Calculations on interstitial Li at the coherent twin boundary on (111) in GaP (F-43m) (a rotation twin, charge +1) with r2SCAN (VASP) (remark: a relaxation didn't converge) yield a QTAIM charge of Li at the energetically most favorable site in the fault of 0.9 e, a minimum Li–P separation for the most stable site within the fault of 2.398 Å, a lithium Bader net charge away from the fault (bulk-like site) of 0.9 e and a minimum Li–P distance far from the fault plane of 2.399 Å.
Calculations on Liᵢ diffusion in tantalum carbide (Ta₂C) (P3̄m1, No. 164) with r²SCAN yield a lithium Bader net charge in the minimum-energy state of 0.74 e, a magnetic moment of Li in the lowest-energy state of 0 μ_B, a ΔV_rel (ground state) of 9.0 Å³, a closest Li-Ta contact in the lowest-energy structure of 2.29 Å and a closest Li-C contact in the lowest-energy structure of 2.43 Å.